CuAgIn [Cc] was studied in HSE06, where its D(E) averaged from about 0.4 eV below to about 0.4 eV above EF equals 0.176 states/eV per atom and its highest phonon frequency at q = 0 for the cell used in the calculation equals 200.7 cm^-1. YC2 [Fmmm] was studied in HISS+SOC, where its D(E) averaged from about 0.4 eV below to about 0.4 eV above EF equals 0.219 states/eV per atom. Within rev-vdW-DF2, Li3Ag2HgAt6 [P31m] is found to have a D(E) averaged from about 0.4 eV below to about 0.4 eV above EF of 0.225 states/eV per atom. Within r²SCAN, Ba6Sr2CaZn3 [Cmm2] is found to have a D(E) averaged from about 0.4 eV below to about 0.4 eV above EF of 1.124 states/eV per atom, a highest phonon frequency at q = 0 for the cell used in the calculation of 129.7 cm^-1 and a mixing enthalpy with respect to P4mm Ba2SrZn and P4mm Ba2CaZn of 1.887 meV per atom. Mn4Rh4BiSb3 [P-43m] was studied in PBEsol, where its D(E) averaged from about 0.4 eV below to about 0.4 eV above EF equals 0.647 states/eV per atom, its spin polarization ratio near the Fermi energy equals 15.81 % and its largest local spin magnetic moment μ_spin equals 3.557 μ_B. Within r²SCAN, MoSe3 [P21/c] is found to have a D(E) averaged from about 0.4 eV below to about 0.4 eV above EF of 0.414 states/eV per atom. Within rMS-RPBEl, Sc2Mn2RuSn [C2/m] is found to have a D(E) averaged from about 0.4 eV below to about 0.4 eV above EF of 0.751 states/eV per atom, a spin polarization ratio near the Fermi energy of -34.17 % and a largest local spin magnetic moment μ_spin of 3.570 μ_B. YBC [P-6m2] was studied in HSE06, where its D(E) averaged from about 0.4 eV below to about 0.4 eV above EF equals 0.106 states/eV per atom and its highest phonon frequency at q = 0 for the cell used in the calculation equals 826.7 cm^-1. Within BEEF-vdW, TaAu4 [C2/m] is found to have a D(E) averaged from about 0.4 eV below to about 0.4 eV above EF of 0.706 states/eV per atom. Ta2Nb3W [Cm] was studied in HSE06, where its D(E) averaged from about 0.4 eV below to about 0.4 eV above EF equals 0.984 states/eV per atom and its highest phonon frequency at q = 0 for the cell used in the calculation equals 210.3 cm^-1. Ba2EuCaMg2 [I4/mmm] was studied in HSE06 (remark: not the ground state), where its D(E) averaged from about 0.4 eV below to about 0.4 eV above EF equals 0.896 states/eV per atom, its spin polarization ratio near the Fermi energy equals -1.03 % and its largest local spin magnetic moment μ_spin equals 7.109 μ_B. CaGe2P2 [C2/m] was studied in HSE06, where its D(E) averaged from about 0.4 eV below to about 0.4 eV above EF equals 0.064 states/eV per atom. Within r2SCAN+rVV10, L10 MnNi is found to have a D(E) averaged from about 0.4 eV below to about 0.4 eV above EF of 0.668 states/eV per atom and a largest local spin magnetic moment μ_spin of 3.711 μ_B. Within HSE06, Ba2NaO3 [Immm] is found to have a D(E) averaged from about 0.4 eV below to about 0.4 eV above EF of 0.839 states/eV per atom. Ti2CuAl9 [P-3m1] was studied in LDA, where its D(E) averaged from about 0.4 eV below to about 0.4 eV above EF equals 0.413 states/eV per atom. Within PBEsol, ordered Cd0.75Hg0.25TlCl [I-42m] (+1.2% biaxial strain in the (001) plane) (remark: doubtful) is found to have a D(E) averaged from about 0.4 eV below to about 0.4 eV above EF of 0.092 states/eV per atom.